Sc3IrC4 [C2/m], (111) surface by r2SCAN → surface energy σ 2.11 J m⁻²
Bi<sub>3</sub>FeMo<sub>2</sub>O<sub>12</sub> (bismuth iron molybdate) [C2/c], (100) face by r2SCAN+U → surface energy σ 0.50 J m⁻²
Ag<sub>2</sub>GeS<sub>3</sub> [Cmc2<sub>1</sub>], (100) face by r2SCAN+rVV10 → surface energy σ 0.29 J m⁻²
Ba<sub>2</sub>S<sub>3</sub> [I4<sub>1</sub>md], (110) face by r2SCAN → surface energy σ 0.45 J m⁻²
BeSO4 [I-4], (100) surface by r2SCAN → surface energy σ 0.56 J m⁻²
ScPd<sub>4</sub>Al<sub>3</sub> [R-3m], (01-18) face by r2SCAN → surface energy σ 1.29 J m⁻²
Y6N5 [C2/m], (10-1) surface by r2SCAN → surface energy σ 1.10 J m⁻²
NdNbO4 [C2/c], (010) surface by r2SCAN → surface energy σ 0.81 J m⁻²